{"formula": "clean Cu(110)", "case": "band of the symmetric C-H stretch of CH3 bonded to N (2 modes per cell) at the reacting site after the step SiMe3(NMe2) → SiMe3* + NMe2*, 1.1 nm² supercell", "xc": "r²SCAN+rVV10", "remark": "such values missed their lab check in r2SCAN+rVV10; the product may have lower forms", "mean harmonic wavenumber weighted by IR intensity [1/cm]": 2932, "anharmonic wavenumber estimated from a Morse potential [1/cm]": 2786, "harmonic wavenumber ν̃ of the deuterated analogue (D instead of H) [1/cm]": 2101}
{"formula": "hydroxylated α-Al2O3(0001), with 15.3 bridging OH per nm²", "case": "band of the rock of CH3 bonded to Si (the highest in wavenumber of 3 such; one mode per cell) at the reacting site after the step O-H* + O-SiMe2(NMe2)* → (O)2SiMe2* + HNMe2 (earlier: SiMe2(NMe2)2 binds at O-H and loses NMe2 as HNMe2), 1.4 nm² cell", "xc": "rev-vdW-DF2", "remark": "such values missed their lab check in r2SCAN+rVV10; the product may have lower forms", "harmonic vibrational wavenumber ν̃ [1/cm]": 836}
{"formula": "hydroxyl-covered monoclinic ZrO2(-111) with 4.5 bridged OH groups per nm²", "case": "band of the bend of OH bonded to Hf and two Zr (the lower in wavenumber of 2 such; one mode per cell) at the reacting site before the step O-H* + O-HfCl3* → (O)2HfCl2* + HCl (earlier: HfCl4 binds at O-H and loses Cl as HCl), 1.3 nm² supercell", "xc": "GGA-PBEsol", "remark": "such values missed their lab check in r2SCAN+rVV10", "harmonic vibrational wavenumber ν̃ [1/cm]": 619}
{"formula": "Mo(110), with half a layer of O in threefold hollows (2×1)", "case": "band of the antisymmetric Mo-N stretch of NH2 bonded to two Mo (one mode per cell) at the reacting site after the step NH3 → NH2* + H* (NH3 dissociates at a bond to H), 1.1 nm² cell", "xc": "GGA-PBEsol", "remark": "such values missed their lab check in r2SCAN+rVV10; the product may have lower forms", "harmonic vibrational wavenumber ν̃ [1/cm]": 378}
{"formula": "hydroxylated (-111) face of monoclinic-phase HfO2 with singly coordinated OH at 2.3 nm⁻² and bridging OH at 2.3 nm⁻²", "case": "band of the Al-O stretch of O bonded to Al and two Hf (mixed with the skeletal bend at Hf bonded to C and six O; one mode per cell) at the reacting site after the step O-H* + AlMe3 → O-AlMe2* + CH4, 1.3 nm² supercell", "xc": "GGA-PBEsol", "remark": "such values missed their lab check in r2SCAN+rVV10; the product may have lower forms", "harmonic vibrational wavenumber ν̃ [1/cm]": 779}
{"formula": "hexagonal La2O3", "sg": "P-3m1", "case": "substitutional Al on the La site complexed with substitutional Zr on the La site, charge +1, C1 but nearly Cs symmetry, local vibrational mode: the highest of 4 found about its light atoms", "xc": "r²SCAN", "remark": "its lab check passed, but had no case like this", "ω_harm [1/cm]": 711, "ω_harm (¹⁶O→¹⁸O, one O at 1.80 Å from defect Al) [1/cm]": 706}
{"formula": "diamond cubic Si", "sg": "Fd-3m", "case": "substitutional B impurity complexed with an interstitial Co atom, charge 0, C3v symmetry, local vibrational mode: the highest of 2, mainly a stretch of Si-B", "xc": "r²SCAN", "ω_harm [1/cm]": 652, "vibrational wavenumber in the harmonic approximation using a cell with 64 sites and a single k point [1/cm]": 654, "harmonic vibrational frequency with the defect's ¹¹B replaced by ¹⁰B [1/cm]": 679, "harmonic frequency with one ²⁸Si atom 2.09 Å from the defect's B replaced by ³⁰Si [1/cm]": 650}
{"formula": "OH-terminated α-cristobalite SiO2(101) with 4.9 single Si-OH groups per nm²", "case": "band of the O-H stretch of weakly hydrogen-bonded OH bonded to Si (the higher in wavenumber of 2 such; one mode per cell) at the reacting site after the step La-O-H* + HfCl4 → La-O-HfCl3* + HCl (earlier: LaCp3 binds at O-H and loses Cp as CpH, then H2O replaces the grafted group's Cp with OH, releasing CpH (twice)), 1.6 nm² supercell", "xc": "rev-vdW-DF2", "remark": "such values missed their lab check in r2SCAN+rVV10; the product may have lower forms", "harmonic vibrational wavenumber ν̃ [1/cm]": 3582}
{"formula": "wurtzite GaN", "sg": "P6_3mc", "case": "interstitial O atom, charge -2, C3v symmetry, further mode above the host's phonon bands: the highest of 2, largest on an N with 4 Ga as neighbours", "xc": "r²SCAN", "ω_harm [1/cm]": 855}
{"formula": "3C-SiC", "case": "interstitial Si, 3C polytype, charge 0, C2v symmetry, local vibrational mode: the 2nd highest of 4, mostly of atoms other than the defect's Si", "xc": "PBEsol at r²SCAN's lattice", "remark": "may lie within the host's longitudinal optical band", "ω_harm [1/cm]": 974}
{"formula": "hydroxylated wurtzite ZnO(0001), with 5.6 bridging OH per nm²", "case": "band of the bend of OH bonded to Mo and Zn (mixed with the Mo-O stretch of OH bonded to Mo and Zn; the lower in wavenumber of 2 such; one mode per cell) at the reacting site after the step O-H* + MoO2Cl2 → O-MoO2Cl* + HCl, 1.1 nm² cell", "xc": "GGA-PBEsol", "remark": "such values missed their lab check in r2SCAN+rVV10; the slab has an unscreened polarization field; the product may have lower forms", "harmonic vibrational wavenumber ν̃ [1/cm]": 508}
{"formula": "2H-WSe2", "case": "substitutional Mo on the W site complexed with an interstitial H atom, 2H polytype, at the measured lattice, charge +1, Cs symmetry, local vibrational mode: the highest of 3 found about its light atoms", "xc": "HSE", "ω_harm [1/cm]": 1368}
{"formula": "bare Ru(0001)", "case": "band of the antisymmetric Ru-B stretch of B bonded to three Ru (mixed with the antisymmetric stretch of H bonded to B and Ru; the higher in wavenumber of 2 such; one mode per cell) at the reacting site after the step BH3 → BH2* + H*, 1.0 nm² cell", "xc": "rev-vdW-DF2", "remark": "such values missed their lab check in r2SCAN+rVV10; the product may have lower forms", "harmonic vibrational wavenumber ν̃ [1/cm]": 426}
{"formula": "saturated AlN(10-10) with one Al–OH bond per topmost Al and one N–H bond per topmost N", "case": "band of the bend of OH bonded to Al (mixed with the Al-O stretch of OH bonded to Al; 3 modes per cell) at the reacting site before the step O-H* + Hf(NMe2)4 → O-Hf(NMe2)3* + HNMe2, 0.9 nm² supercell", "xc": "r²SCAN+rVV10", "mean harmonic wavenumber weighted by IR intensity [1/cm]": 838, "harmonic wavenumber ν̃ of the deuterated analogue (D instead of H) [1/cm]": 614}
{"formula": "bixbyite In2O3", "sg": "Ia-3", "case": "Hf on In's site next to interstitial O, charge -1, C1 symmetry, local vibrational mode: the highest of 5", "xc": "r²SCAN", "remark": "its lab check passed, but had no case like this", "ω_harm [1/cm]": 739, "vibrational wavenumber in the harmonic approximation using a cell with 80 sites and a single k point [1/cm]": 760, "harmonic vibrational frequency with ¹⁸O substituted for ¹⁶O at the defect O atom [1/cm]": 727, "harmonic LVM frequency (¹⁸O instead of ¹⁶O on one atom 2.49 Å away from the defect oxygen) [1/cm]": 728}
{"formula": "Ge(100)-(2×1), with one H on each dimer atom", "case": "band of the C-C stretch of CH3 bonded to C (mixed with the rock of CH3 bonded to C; one mode per cell) at the reacting site after the step Ge-H* + Hf(NEtMe)4 → Ge-NEtMe* + HfH(NEtMe)3, 1.3 nm² cell", "xc": "GGA-PBEsol", "remark": "the product may have lower forms", "harmonic vibrational wavenumber ν̃ [1/cm]": 1049}
{"formula": "ZB GaAs", "case": "Ga-on-As antisite complexed with substitutional S on the As site, charge -1, Cs symmetry, further mode above the host's phonon bands: the only one, largest on a Ga with 4 Ga as neighbours", "xc": "r²SCAN", "ω_harm [1/cm]": 298}
{"formula": "(0001)-oriented β-Si3N4 with 6.0 OH and 6.0 NH surface species per nm²", "case": "band of the bend of NH bonded to two Si (mixed with the torsion of OH bonded to Si; the lower in wavenumber of 2 such; one mode per cell) at the reacting site before the step O-H* + Hf(NMe2)4 → O-Hf(NMe2)3* + HNMe2, 1.5 nm² supercell", "xc": "r²SCAN+rVV10", "remark": "such values missed their lab check in r2SCAN+rVV10", "harmonic vibrational wavenumber ν̃ [1/cm]": 814, "harmonic wavenumber ν̃ of the deuterated analogue (D instead of H) [1/cm]": 597}
{"formula": "clean Co(0001)", "case": "band of the Mo-Cl stretch of Cl bonded to two Co and Mo (one mode per cell) at the reacting site after the step MoCl5 → MoCl4* + Cl*, 0.8 nm² supercell", "xc": "GGA-PBEsol", "remark": "such values missed their lab check in r2SCAN+rVV10; the product may have lower forms", "harmonic vibrational wavenumber ν̃ [1/cm]": 305}
{"formula": "zinc-blende Si0.5Ge0.5", "case": "substitutional B on the Ge site complexed with a missing Si atom, an ordered alloy, charge -1, C3v symmetry, local vibrational mode: the 2nd highest of 3, in a phonon gap", "xc": "PBEsol at r²SCAN's lattice", "remark": "its lab check passed, but had no case like this; the ground state's spin is unsure; another spin is lower in r2SCAN", "vibrational wavenumber in the harmonic approximation using a cell with 64 sites and a single k point [1/cm]": 272}
{"formula": "zinc-blende ZnS(110), with one H2S for each top Zn, a third of them split into SH and H", "case": "band of the wag of SH2 bonded to Zn (mixed with the rock of SH2 bonded to Zn; the lower in wavenumber of 2 such; one mode per cell) at the reacting site after the step S-H* + SiMe3(NMe2) → S-SiMe3* + HNMe2, 1.2 nm² cell", "xc": "GGA-PBEsol", "remark": "the product may have lower forms", "harmonic vibrational wavenumber ν̃ [1/cm]": 535}
{"formula": "hydroxylated bixbyite Y2O3(111) surface with 3.1 bridging OH/nm²", "case": "band of the symmetric C-H stretch of CH3 bonded to Si (3 modes per cell) at the reacting site after the step O-H* + SiMe3(NMe2) → O-SiMe3* + HNMe2, 1.9 nm² supercell", "xc": "rev-vdW-DF2", "remark": "such values missed their lab check in r2SCAN+rVV10; the product may have lower forms", "mean harmonic wavenumber weighted by IR intensity [1/cm]": 2895}
{"formula": "hexagonal GeO2", "case": "substitutional N on the O site complexed with an interstitial H atom, charge 0, C1 symmetry, local vibrational mode: the 3rd highest of 3, a bend or wag of H across its bond to N, in a phonon gap", "xc": "r²SCAN", "remark": "its lab check passed, but had no case like this", "ω_harm [1/cm]": 684, "harmonic wavenumber after ¹⁴N → ¹⁵N isotopic substitution at the defect N atom [1/cm]": 677}
{"formula": "3C-GaP", "case": "substitutional Si on the Ga site complexed with a missing Ga atom, charge -2, Cs symmetry, local vibrational mode: the 2nd highest of 4", "xc": "RPBE at r²SCAN's lattice", "vibrational wavenumber in the harmonic approximation using a cell with 64 sites and a single k point [1/cm]": 439}